Computed values

Hf₅Rh₆Pd in #71
functional: r2SCAN
nearest neighbours (Hf–Rh): 2.67 Å
nearest neighbours (Hf–Pd): 2.87 Å

orthorhombic AgInSe₂
functional: r2SCAN+rVV10
mean electron effective mass: 0.08 m_e

Ag₆TaNbTe₈ in #115
functional: r2SCAN+rVV10
volume: 31.9 Å³/atom

Sc₂SbSe in #187
functional: r2SCAN
unscreened plasma energy of free electrons: 3.31 eV
least unscreened plasma energy over polarisations: 3.14 eV
lowest plasmon: 17.12 eV
sunlight absorbed by an opaque piece: 62 %
daylight through a 10 nm film: 45 %
width of hyperbolic range: 0.00 eV

Pb2CmSbO6 in C2/c
functional: r2SCAN
volume: 15.0 Å³/atom

CaAgAu2 in P4/mmm
functional: r2SCAN
width of hyperbolic range: 0.00 eV
mean interband ε2 from 800 to 2500 nm: 28

ZrNbAl₂ in #62
functional: r2SCAN
absorption of a small sphere in water (400 to 700 nm): 13 μm²/μm³
absorption of a small sphere in water (700 to 1350 nm): 4.9 μm²/μm³

GaAlO2 in R-3m
functional: r2SCAN
bulk modulus: 177 GPa

VMnCo₂ in #123
functional: r2SCAN
interband ε2 (3 eV): 22
interband ε2 (5 eV): 8.1

WRh₈ in #139
functional: r2SCAN
formation energy: -0.15 eV/atom

ThAm₂O₆ in #164
functional: r2SCAN
field gradient Vzz (Th): 8.04 ×10²¹ V/m²
field gradient's asymmetry (Th): 0.00
quadrupole coupling size (Th): 604 MHz
highest NQR line (Th): 181 MHz

La₆Ge₂AsSe₃ in #12
functional: r2SCAN+rVV10
resistivity times mean free path along worst axis: 51.3 ×10⁻¹⁶ Ω m²

TiMnCoSi in #216
functional: r2SCAN
mean electron effective mass: 2.20 m_e

CsEuS₂ in #166
functional: r2SCAN+rVV10
interband ε2 (0.5 eV): 2.5
interband ε2 (0.75 eV): 2.6
interband ε2 (1 eV): 2.4
interband ε2 (1.25 eV): 1.9
interband ε2 (1.5 eV): 1.7
interband ε2 (2 eV): 1.6

TlBeGaBr₄ in #11
functional: r2SCAN+rVV10
hole mass (at 5° from the normal to the bc plane): 0.63 m_e
hole mass (at 5° from c): 2.2 m_e
hole mass (along b): 3.2 m_e

NaNi2IO6 in R3
functional: r2SCAN+U
mean Bader basin volume (Na): 7.3 Å³
mean Bader basin volume (Ni): 9.3 Å³
mean Bader basin volume (I): 8.6 Å³
mean Bader basin volume (O): 12.8 Å³